conversion of [MoO₂F(OH)(H₂O)₂] to [MoO₃F(H₂O)]⁻ in water by H⁺ dissociation coupled with H₂O elimination | ωB97M-V/C-PCM//B3LYP-D4 with no outer waters and a literature proton hydration energy (remark: the same calculation in ωB97M-V/SMD missed its lab check) | pKa at 25 °C: 1.6
TiO₂ (anatase, 16 f.u.) with 2 of the Ti sites occupied by In and 1 of the O sites vacant, lowest-energy configuration found, zero stress, space group Pm, axes of the ideal anatase cell with a ≤ b | PBEsol (remark: not checked against measurements; includes local shifts around the defects) | mean polar displacement of Ti along a: 0.000 Å | mean polar displacement of Ti along b: 0.015 Å | mean polar displacement of Ti along c: 0.025 Å | ionic polarization from formal charges: 4.5 μC/cm²
CoAl (Pm3̄m, cubic), free-standing wire, 0.46 nm across and running along [110],, 6-atom Al₃Co₃ repeat unit, axial transport at 300 K | PBEsol (remark: not checked against measurements; partly reconstructed from the ideal cut) | ballistic conductance (Fermi level shifted by -0.2 eV): 1.45 G₀ | ballistic conductance (Fermi level shifted by -0.1 eV): 1.97 G₀ | ballistic conductance (Fermi level shifted by +0.1 eV): 2.09 G₀ | ballistic conductance (Fermi level shifted by +0.2 eV): 2.60 G₀
MoO(OH)(ads) → MoO₂(ads) + H(ads) on the Mo(111) surface | rev-vdW-DF2 | O-H distance in the transition state (breaking bond): 1.26 Å | magnitude of the transition state's imaginary frequency (rigid slab): 1431 cm-1 | net Bader charge on the adsorbate in the transition state: -1.17 e | zero-point correction to the forward barrier: -0.17 eV
gaseous Mo(OH), name: hydroxomolybdenum | B2GP-PLYP-D3(BJ)//ωB97X-D3(BJ) (remark: not checked against measurements) | vertical ionization energy: 7.53 eV | adiabatic ionization energy: 7.46 eV | vertical electron affinity: 0.60 eV | adiabatic electron affinity: 0.64 eV | anion vertical detachment energy: 0.65 eV
HCOOH(ads) → CHOH(ads) + O(ads) on the Rh(111) surface | rev-vdW-DF2 | O-C distance in the transition state (breaking bond): 2.00 Å | magnitude of the transition state's imaginary frequency (rigid slab): 376 cm-1 | net Bader charge on the adsorbate in the transition state: -0.52 e | zero-point correction to the forward barrier: -0.04 eV
beta-Si₃N₄, carbon-for-nitrogen substitution, substitutional on Wyckoff site 2c, surrounded by 3 silicon atoms at a mean 1.73 Å, atoms taken from and returned to the pure elements | rev-vdW-DF2 with HSE06 band edges (remark: not checked against measurements) | formation energy with Fermi level in mid gap: 3.18 eV | most stable charge with Fermi level in mid gap: -1 e
pseudomorphic Rh on Ta(100) | r²SCAN+rVV10 | biaxial misfit strain (positive if stretched) (against its own fcc (100)): 23.0 % | biaxial misfit strain (positive if stretched) (against bcc (100) at the same volume per atom): 9.6 %
gaseous bis(acetylacetonato)palladium (Pd(acac)2), Pd atom (bonded to 4 O), isolated molecule | HSE06 ΔSCF on r²SCAN+rVV10 geometries (remark: its lab check passed, but lacked some of these elements; its calibration, in a metal, may not carry over; less sure for a transition metal in a compound) | core-level Pd 3d5/2 binding energy (from the vacuum level, calibrated to one measured line): 343.75 eV
amorphous In-Zn-O with In:Zn = 1:1, O atom (bonded to 2 In and 2 Zn at 1.96 to 2.26 Å), defect-free quenched configuration #1 | r²SCAN with semicore states (remark: such values missed their lab check; a learned potential made the glass; the sign means little, as η is near 1) | quadrupole coupling C_Q of ¹⁷O: -0.96 MHz
C in place of one Si atom 0.3 Å below the Si-terminated C49-TiSi2(021) surface, axes a < c < b, C relaxes off the site | rev-vdW-DF2 (remark: this method missed its lab check on pure metals; the real surface would probably be partly covered by its own adatoms) | substitution energy (C taken from gaseous CH4 minus 2 H2, Si returned to solid Si): 2.82 eV | segregation energy (from the like site 5.1 Å deep, negative if this site is favored): -1.22 eV
D022 Al₃Ti (I4/mmm, tetragonal), D0₂₂ phase | LAK (remark: not checked against measurements) | Fermi surface area summed over both spins: 21.4 Å⁻² | mean Fermi velocity: 5.92 ×10⁵ m/s | density of states at the Fermi level: 0.381 states/(eV atom)